{"formula": "gas-phase reaction ZnH(CF3) → ZnH + CF3", "xc": "CCSD(T)//PBE0-D3(BJ)", "remark": "the same calculation in ωB97M-V missed its lab check", "bond dissociation enthalpy, ΔH_298 [kJ/mol]": 319.8}
{"formula": "interstitial H in amorphous InGaZnO4", "case": "168-atom sample no. 3", "xc": "r2SCAN + transition-state theory", "remark": "a learned potential made the glass; the activation energy is too high, to judge by measurements", "activation energy for defect diffusion (charge +1, 100–400 °C) [eV]": 1.33, "log10 of the Arrhenius prefactor of the diffusivity in cm²/s for charge +1 between 100 and 400 °C": -1.5}
{"formula": "amorphous indium gallium zinc oxide with an atomic ratio of In:Ga:Zn = 1:4:1", "case": "O vacancy (charge +1; the missing O was bonded to 1 In, 2 Ga and 1 Zn; nearest metals Ga at 1.8 Å, In at 2.3 Å, Zn at 2.7 Å, Ga at 2.8 Å and Zn at 3.2 Å)", "xc": "HSE06 on r2SCAN geometries", "remark": "not checked against measurements; a learned potential made the glass; this form is never the stable one in HSE06", "standard deviation of the full EPR spectrum due to In, Ga and H hyperfine splittings [mT]": 132.5, "square root of the second central moment of the full EPR spectrum due to In, Ga and H hyperfine interactions without the nucleus contributing most [mT]": 74.1, "spin participation number divided by the number of atoms in the cell (N ≈ 170)": 0.037}
{"formula": "(10-11) hexagonal Al₅W surface", "sg": "P6₃22, hexagonal", "case": "outer planes as cut: W/Al/Al/Al at depths of 0.0/0.3/0.6/1.0 Å", "xc": "r2SCAN+rVV10//rev-vdW-DF2", "remark": "not checked against measurements", "work function [eV]": 4.24}
{"formula": "tetragonal ordered Ge₀.₂₅Si₀.₇₅", "sg": "P-4m2, tetragonal", "case": "Li(Si), an ordered alloy, on the 2g site with 2 Si + 2 Ge neighbours at a mean 2.38 Å", "xc": "DD-RSH-CAM", "remark": "a further charge may be stable; this method missed its lab check", "most positive stable charge state [e]": 0.00}
{"formula": "one K atom on free-standing monolayer h-BN with a single N vacancy", "case": "at the transition state for passing through", "xc": "r2SCAN+rVV10", "atom height above the monolayer mid-plane [Å]": 0.23, "net atomic charge of K from Bader analysis [e]": 0.74, "μ_K (Hirshfeld) [μB]": 0.00, "net magnetic moment (spin) [μB]": 0, "minimum K–N separation [Å]": 2.21, "minimum K–B separation [Å]": 2.47}
{"formula": "SiO₂(101) (α-cristobalite, 4.9 surface Cl/nm²)", "case": "reaction aniline → NHPh* + H* (by N-H scission, opening one of the surface's Si-O bonds), 1.63 nm² cell, gas at 10 Pa", "xc": "transition-state theory on HSE06-D3(BJ)//r2SCAN+rVV10", "remark": "r2SCAN+rVV10 missed its lab check on sticking probabilities; the product can fall back, so it assumes a further step that takes 1 s; with estimated vibrations", "log10(net TOF / s⁻¹) at 150 °C, without competing reactions": -22.8, "log10(net TOF / s⁻¹) at 250 °C, without competing reactions": -21.2, "log10(net TOF / s⁻¹) at 350 °C, without competing reactions": -20.1, "log10(net TOF / s⁻¹) at 450 °C, without competing reactions": -19.3}
{"formula": "C", "sg": "Fd-3m", "case": "Sn on C's site", "xc": "HSE06", "most positive stable charge state [e]": 1, "lowest stable net charge [e]": 0.00}
{"formula": "4H-CSi", "case": "Si(C)–V(C) center, 4H polytype, charge +2, on the C site with 4 Si at 1.89 Å", "xc": "r2SCAN", "remark": "leaves out electrons in basins with no nucleus", "QTAIM charge of a single Si atom 1.3 Å away from the defect centre [e]": 0.88, "QTAIM charge of a single Si atom 1.5 Å away from the defect centre [e]": 1.41, "QTAIM charge of a single Si atom 2.6 Å away from the defect centre [e]": 2.39, "2-atom average QTAIM charge for the lower-valued of 2 kinds of Si site 2.7 Å from the defect centre [e]": 2.50, "Bader charge of one Si atom 2.7 Å from the defect center (higher value of the 2 types at that distance) [e]": 2.53, "⟨q_Bader⟩ over 2 C atoms at 2.7 Å from the defect centre [e]": -2.69}
{"formula": "alpha-quartz GeO2", "sg": "P3121", "case": "Ru on Ge's site", "xc": "DD-RSH-CAM", "shortest Ru–O bond length, q = +1 [Å]": 1.75, "displacement of Ru from the lattice site in charge state +1 [Å]": 0.21, "shortest Ru–O bond length, q = 0 [Å]": 1.81, "displacement of Ru from the lattice site in charge state 0 [Å]": 0.22, "shortest Ru–O bond length, q = -1 [Å]": 1.91, "displacement of Ru from the lattice site in charge state -1 [Å]": 0.31}
{"formula": "tetragonal perovskite BaO₃Ti", "case": "Mg(Ba), with the pure elements as reservoirs", "xc": "r2SCAN with HSE06 band edges", "remark": "the perfect host is probably unstable at 0 K; not checked against measurements", "defect formation energy E^f for a mid-gap Fermi level [eV]": 2.35, "preferred defect charge q with the electron chemical potential at mid-gap [e]": 0.00}
{"formula": "corundum (Al₂O₃)", "case": "C(O)–V(O) center, charge -1, spin 1/2, about C1 symmetry, nucleus: C with 4 Al at 1.85 to 1.91 Å, part of the defect, 4.03 Å from the atom with the most spin", "xc": "r2SCAN on HSE06 geometries", "Voronoi spin population of the atom [electrons]": 0.200}
{"formula": "Si₂Cl₆ adsorbed on Cl-terminated Si(100)-(2×1) with one Cl per dimer atom", "case": "coverage 0.85 per nm², intact", "xc": "RPBE-D3//r2SCAN+rVV10", "remark": "not checked against measurements", "E_ads (negative for stable adsorption) [eV]": -0.34}
{"formula": "Ir(111) with a quarter monolayer of O adsorbed at fcc hollows in a (2×2) pattern", "case": "surface Ir atom (bonded to 9 Ir, and to Al of the adsorbate; 1.3 Å below the adsorbate-free surface's top heavy atom) beside reacted AlMe2Cl (split into CH3AlCl (on Ir and O) and CH3 (on O)), coverage 0.98 per nm²", "xc": "r2SCAN ΔSCF on r2SCAN+rVV10 geometries", "remark": "its lab check passed, but had no case like this; other products may be lower", "binding energy Eb of the iridium 4f7/2 level with respect to the Fermi energy after calibration to one experimental line [eV]": 60.43, "Ir 4f7/2 BE shift from the substrate signal [eV]": -0.38, "initial-state part of BE(Ir 4f7/2) − BE(substrate Ir 4f7/2) [eV]": -0.49, "screening component of the substrate-referenced iridium 4f7/2 binding-energy shift [eV]": 0.11}
{"formula": "elementary step CH₃C(O)CHO* + O* → CH₃C(O)CO* + OH* on Cu(111)", "xc": "harmonic transition-state theory on optB88-vdW//rev-vdW-DF2", "remark": "the same calculation in rev-vdW-DF2 missed its lab check on barriers", "log10(kf/s⁻¹) at 200 °C, per site at unit coverages": 2.9, "log10(kf/s⁻¹) at 300 °C, per site at unit coverages": 4.9, "log10(kf/s⁻¹) at 400 °C, per site at unit coverages": 6.3, "log₁₀(k_−1/s⁻¹), reverse step, per site with θ = 1 for each reacting adsorbate, T = 300 °C": 3.5}
{"formula": "HfSi2", "sg": "Cmcm", "case": "antisite disorder, long-range order parameter 0.76, where 1 is ordered and 0 random, atoms at rest, averaged over directions", "xc": "PBEsol + Kubo-Greenwood", "remark": "not checked against measurements; the lattice partly rebuilt itself on relaxing", "residual electrical resistivity [μΩ-cm]": 168}
{"formula": "gas-phase dissociative electron attachment e⁻ + InCl2(OMe) → InCl(OMe)⁻ + Cl", "xc": "PBE0-D3(BJ)//ωB97X-D3(BJ)", "remark": "not checked against measurements", "thermochemical threshold at 0 K [eV]": 0.75}
{"formula": "a-SiCN:H (39 at.% H, Si₃₆N₂₂C₂₈H₅₄)", "case": "reaction Si-CH3 + HBr → Si-Br + CH4 of one molecule with one Si-CH3 bond, at one 1.88 Å bond picked for a low transition state, with the attacked Si bonded to 1 N and 3 C, and the leaving C to 3 H and 1 Si at angles of 106°, 112° and 116° to the bond", "xc": "r2SCAN on r2SCAN+rVV10 geometries", "remark": "not checked against measurements; the glass is a bond-switching model", "energy of the pre-reaction complex relative to the gas-phase molecule and the bare glass [eV]": 0.40}
{"formula": "polar orthorhombic ZrO₂ (space group 29) with a cation-site Sn fraction of 25%", "case": "stress-free, one quasi-random Zr24Sn8O64 cell, single domain, axis 1 the long one and 3 along the polarization as counted from fluorite", "xc": "r2SCAN+rVV10", "remark": "not checked against measurements", "piezoelectric constant e33 [C/m²]": -3.11, "piezoelectric constant e31 [C/m²]": -4.70, "piezoelectric constant e32 [C/m²]": -2.86, "piezoelectric constant e15 [C/m²]": -0.68, "piezoelectric constant e24 [C/m²]": 0.31}
{"formula": "Cu₂O(100) with a bridging OH density of 5.6 nm⁻², as a model of the native oxide on Cu", "case": "reaction O-H* + SiMe3(NMe2) → O-SiMe3* + HNMe2 (SiMe3(NMe2) = (dimethylamino)trimethylsilane), 1.43 nm² cell", "xc": "r2SCAN+rVV10", "remark": "this method missed its lab check on barriers", "activation energy from the adsorbed state [eV]": 0.76, "transition-state energy relative to the separated reactants [eV]": -0.21}
{"formula": "Hf(OEt)4 adsorbed on β-Si3N4(0001) with 6.0 F and 6.0 NH per nm²", "case": "coverage 0.67 per nm², intact", "xc": "HSE06-D3//r2SCAN+rVV10", "remark": "not checked against measurements; counts from the monomer, though the vapour can be largely dimers", "E_ads (negative for stable adsorption) [eV]": -1.06}
{"formula": "adatom of H on the S face on free-standing monolayer MoSSe (Janus 2H)", "xc": "r2SCAN+rVV10", "remark": "not checked against measurements", "E_f(q = 0), H₂ gas reference [eV]": 1.51}
{"formula": "monoclinic Ga₂O₃", "case": "As(O), charge 0, spin 1/2, on the O site with 3 Ga at a mean 1.91 Å, about Cs symmetry, nucleus: O with 3 Ga at 1.84 to 1.96 Å, 3.2 Å from the atom with the most spin, mean of 2 alike", "xc": "r2SCAN on HSE06 geometries", "remark": "this charge is never the stable one", "oxygen-17 quadrupole coupling constant (QCC) [MHz]": 6.55, "Voronoi spin population of the atom [electrons]": 0.032}
{"formula": "the reaction RhH(PF3)3* → Rh(PF3)3* + H* on Si-terminated MnP-type RhSi(011) (axes b < a < c)", "xc": "r2SCAN+rVV10//rev-vdW-DF2", "remark": "the same calculation in rev-vdW-DF2 missed its lab check", "reaction barrier measured from the adsorbed reactant [eV]": 0.04}
{"formula": "amorphous In-Ga-Zn oxide (In:Ga:Zn = 3:1:2)", "case": "Ga atom (bonded to 5 O at 1.81 to 2.11 Å), defect-free, quenched sample 2", "xc": "r2SCAN with semicore states", "remark": "such values missed their lab check; a learned potential made the glass", "⁷¹Ga quadrupole coupling C_Q (eQV_zz/h) [MHz]": -25.9}
{"formula": "diamond-cubic Ge", "case": "P(Ge), charge +1, no free-carrier scattering", "xc": "r2SCAN + T-matrix and Boltzmann transport", "remark": "this method missed its lab check on dopants that give free carriers", "κL at 300 K with 1 × 10¹⁷ defects/cm³ [W/m-K]": 60.4, "lattice thermal conductivity at 300 K for a defect concentration of 1 × 10¹⁸ cm⁻³ [W/m-K]": 60.3, "lattice thermal conductivity at 300 K for a defect concentration of 1 × 10¹⁹ cm⁻³ [W/m-K]": 59.4, "lattice contribution to the thermal conductivity at 300 K with 1 × 10²⁰ defects per cm³ [W/m-K]": 53.1, "lattice thermal conductivity (LTC) with 1 × 10^21 defects/cm^3 at T = 300 K [W/m-K]": 34.7}
{"formula": "gaseous SiH(NMe2)3", "case": "name: tris(dimethylamino)silane (3DMAS)", "xc": "ωB97X-D3(BJ)", "Hirshfeld charge of the silicon atom [e]": 0.42, "Hirshfeld partial charge on the terminal hydrogen bound to the central silicon [e]": -0.09, "Hirshfeld charge per dimethylamido ligand [e]": -0.11}
{"formula": "La-substituted wurtzite ZnO (cation-site fraction 4.17%) with compensating cation vacancies (cation-site fraction 2.08%)", "case": "stress-free, one quasi-random Zn45La2O48 cell", "xc": "r2SCAN+rVV10", "remark": "not checked against measurements", "stiffened longitudinal acoustic velocity along c [km/s]": 6.08}
{"formula": "single gas-phase pair of neutral Ga and Hf atoms", "case": "lowest electronic state found, spin-unrestricted", "xc": "scalar-relativistic MP2", "remark": "unlike r2SCAN's", "Nα − Nβ at R = 0.9 Å": 1, "Nα − Nβ at R = 2 Å": 3, "Nα − Nβ at R = 2.2 Å": 3}
{"formula": "orthorhombic Ag₂Sr", "sg": "Imma, orthorhombic", "case": "r2SCAN structure, axes a < b < c", "xc": "PBEsol + Boltzmann transport with a constant relaxation time", "remark": "the same calculation in r2SCAN missed its lab check on Hall coefficients for a constant mean free path", "normal Hall coefficient at 295 K (low field along a, negative for n-type conduction) [×10⁻¹⁰ m³/C]": -4.67, "initial slope dρ_H/dB of the ordinary Hall resistivity for B ∥ b at 295 K (negative if electron-like) [×10⁻¹⁰ m³/C]": -2.88, "low-field ordinary RH (295 K, H ∥ c) [×10⁻¹⁰ m³/C]": -1.74, "direction-averaged initial slope dρ_H/dB of the ordinary Hall resistivity at 295 K (negative if electron-like) [×10⁻¹⁰ m³/C]": -3.10}
{"formula": "single gas-phase pair of neutral Ca and Te atoms", "case": "lowest electronic state found, spin-unrestricted", "xc": "scalar-relativistic Hartree-Fock", "remark": "unlike r2SCAN's", "Nα − Nβ at R = 0.5 Å": 4}
{"formula": "Zr-substituted Ruddlesden-Popper Sr₃Ti₂O₇ (1 Zr on Ti sites per 2 f.u.)", "case": "stress-free, space group C2", "xc": "r2SCAN+rVV10", "remark": "not checked against measurements", "Zr-site ECoN": 6, "max. Zr displacement from ideal site [Å]": 0.03, "average length of the bonds to titanium [Å]": 1.958, "shortest nearest-neighbour bond length at Ti sites [Å]": 1.929, "Ti-site ECoN": 6, "max. Ti displacement from ideal site [Å]": 0.07}